The As_Bi defect in SrBiNO₅ (P1) (1 in every 4 substituted) was studied in GGA-PBEsol (remark: doubtful: it relaxed to a cell whose proportions differ from the given one's by over 8%), where its substitutional energy equals 0.26 eV.

A neutral Rh-on-Al antisite (site 2 of 3) in MgRh4Al3 (P4/mmm) (32-atom cell) was studied in r²SCAN, where its average outward movement of the atoms coordinating the defect site equals 0.038 Å and its maximum change in position of a host atom equals 0.043 Å.

The V_I[0] defect in ordered ZrI₀.₅Br₂.₅ (Amm2) (supercell size: 32 atoms) was studied in rVV10, where its average DOS within approximately ±0.4 eV of the Fermi level equals 0.718 states/eV per atom.

Within r²SCAN, IrPdGe₂ (Pmn2₁) is found to have an average volume per atom of 15.8 Å3/atom.

Within GGA-PBEsol, a (101)-cut slab of ScZrSe (approximately 10 Å thick, indexed in the unit cell of the ordered structure) is found to have an average DOS within approximately ±0.2 eV of the Fermi level of 1.010 states/eV per atom.

Within BEEF-vdW, the Zr₄NiAg(101) surface (P4/mcc) (thickness t = 6.2 Å) is found to have an average DOS within approximately ±0.2 eV of the Fermi level of 1.282 states/eV per atom.

Within rev-vdW-DF2, In₂Ga₂SSe₃ (Pm) is found to have a bulk elastic modulus of 27 GPa.

Within r²SCAN, CaGaBSnO₆ (R3) is found to have a calculated density of 4.631 g cm⁻³, an avg. NN distance rNN of 1.695 Å, a lattice parameter along the a axis of 5.108 Å, a c-axis length of 15.96 Å, a mean B–neighbor distance (3 nearest neighbors) of 1.401 Å and a mean Ga–neighbor distance (3 nearest neighbors) of 1.754 Å.

La substituting for Ta in D022 TaAl3 (I4/mmm) (1 in 9) was studied in r²SCAN, where its substitutional energy equals 2.33 eV.

Within r²SCAN, the Co₇Pt₆(101̄1) surface (R3̄m) (thickness t = 12.1 Å) is found to have a total magnetic moment per atom of 1.25 μB per atom.

Within r²SCAN+SOC, the Ti₂PtAgAl₂(112̄0) surface (P6̄m2) (thickness t = 6.6 Å) is found to have an average DOS within approximately ±0.2 eV of the Fermi level of 0.936 states/eV per atom.

Al substituting for Si (next to 9 Si, 4 Ti and 1 W) in Ti3WSi8 (C222) (1 in 16) was studied in HSE (remark: doubtful: it includes the strain energy of another functional's geometry), where its substitutional energy equals 0.05 eV.

LiLa₂FeO₆ (R3̄) was studied in PBEsol+U (remark: not the ground state), where its maximum spin magnetic moment on a single atom equals 2.739 Bohr magnetons.

Within r²SCAN, CdZn5O6 (Cm) is found to have a lattice parameter along the a axis of 12.11 Å, a unit cell dimension b of 3.288 Å, a c-axis length of 7.834 Å, a calculated density of 5.890 g cm⁻³, an avg. NN distance rNN of 1.986 Å and an angle between the a and c axes of the conventional cell of 104.6 °.

Within PET-OMAD-S (machine-learned potential), the Pd₂In(100) surface (Pnma) (thickness t = 8.4 Å) is found to have a specific surface energy of 1.35 J/m2.

the LaAuIn(110) surface (Pnma) (thickness t = 8.1 Å) was studied in r²SCAN+SOC (remark: doubtful: it includes the strain energy of another functional's geometry), where its specific surface energy equals 1.09 J/m2.

Within r²SCAN, the V_H[0] defect (2-fold site) in BaCa₂Ti₂H₁₄ (I4/mmm) (supercell size: 38 atoms) is found to have a computed energy separation between the highest filled and lowest empty states of 0.540 eV.

Within rev-vdW-DF2, a (100)-cut slab of SrInN (approximately 10 Å thick, indexed in the ordered unit cell, with Tl on the outermost In sites) is found to have a work function φ of 3.43 eV.

Within GGA-PBEsol, the ZrTa₂Ir₂Ga₂(101̄1) surface (R3̄m) (thickness t = 11.1 Å) is found to have a specific surface energy of 2.37 J/m2.

Within HSE06+D3(BJ), the Pb_Sb defect in SbSeCl (R3̄m) (1 in every 8 substituted) (remark: doubtful: a missing or small moment may come from starting with too little spin, or none) is found to have a computed max. energy gap near EF of 0.947 eV and a computed energy separation between the highest filled and lowest empty states of 0.000 eV.

The Sb_Bi defect in CsLiTlBi (R3m) (1 in every 8 substituted) was studied in evGW0@r²SCAN, where its computed max. energy gap near EF equals 0.753 eV and its computed energy separation between the highest filled and lowest empty states equals 0.753 eV.

Within GGA-PBEsol, ordered PdGe₀.₅Si₀.₅ (P4mm) is found to have a C13 of 117.3 GPa, a C33 of 314.0 GPa, a C44 of 72.42 GPa and an isotropic Poisson ratio (VRH) of 0.361.

The In_Zr defect in Rb₂ZrCl₄Br₂ (I4/m) (1 in every 4 substituted) was studied in LDA (remark: doubtful), where its cell spin magnetic moment equals 0.429 Bohr magnetons and its maximum spin magnetic moment on a single atom equals 0.073 Bohr magnetons.

Within r²SCAN, the Mn_Ag defect (site 1 of 3) in Ag₆TaNbTe₈ (P4̄m2) (1 in every 12 substituted) is found to have a cell spin magnetic moment of 4 Bohr magnetons and a maximum spin magnetic moment on a single atom of 4.016 Bohr magnetons.

the ZrTiNbN₃(010) surface (C2/c) (thickness t = 14.0 Å) was studied in GGA-PBEsol, where its computed electronic band gap equals 0.00 eV.

The Li_In defect in α′-Ag₃In (Pm3̄m) (1 in every 8 substituted) was studied in GGA-PBEsol (remark: doubtful), where its substitutional energy equals -0.55 eV.

The V_Si[0] defect (site 2 of 3) in Zr₂Pt₃NiSi₄ (P4̄m2) (supercell size: 40 atoms) was studied in WC, where its average DOS within approximately ±0.4 eV of the Fermi level equals 0.493 states/eV per atom.

Within r²SCAN+D3(BJ), the Mg_Pt[0] defect (site 4 of 5) in Mg₄Pt₅Sn₆ (Cm) (45-atom supercell, elemental reference states) is found to have an energy of formation of 2.60 eV.

the BiAlTe₃(010) surface (P2₁/m) (thickness t = 8.3 Å) was studied in GGA-PBEsol, where its valence band maximum below the vacuum level equals 5.16 eV.

Within HSE, the Fr₂RbLuF₆(110) surface (Fm3̄m) (thickness t = 10.2 Å) is found to have an avg. NN distance rNN of 2.387 Å, a slab thickness d between the centres of the outermost atoms of 9.350 Å and a shortest interatomic distance of 2.099 Å.

Within v2-sregTM, PH₄I (P4/nmm) is found to have a computed max. energy gap near EF of 4.002 eV and a computed energy separation between the highest filled and lowest empty states of 4.002 eV.

Within SevenNet-0 (machine-learned potential), PdAu₅Cu₈ (Cmmm) is found to have a bulk elastic modulus of 136 GPa.